[HSE06] Sb2SeTe2, Bi substituting for Se in a sheet, under +1.2% of biaxial strain in its plane, 1 in 7: calculated widest band gap in the vicinity of the Fermi level = 0.374 eV, calculated E_gap (HOMO-LUMO) = 0.092 eV, largest single-site spin moment (m_max) = 0.144 μ_B
[PBE0] S1 Se1 Zn2 (space group #156), substitutional Fe on the Zn site (next to 3 S and 1 Se), 1 out of 16: calculated widest band gap in the vicinity of the Fermi level = 1.447 eV, calculated E_gap (HOMO-LUMO) = 0.000 eV, net spin magnetic moment per cell = 4 μ_B, largest single-site spin moment (m_max) = 3.478 μ_B
[revPBE] Hf1 O8 Ti3 (space group #10), substitutional Cl on the O site (site 3 of 4), x_Cl = 6.25%: calculated widest band gap in the vicinity of the Fermi level = 1.821 eV, calculated E_gap (HOMO-LUMO) = 0.126 eV
[r2SCAN] Y2TaNbO8 (space group C2), neutral O interstitial, 24-atom cell: calculated widest band gap in the vicinity of the Fermi level = 3.770 eV, calculated E_gap (HOMO-LUMO) = 3.770 eV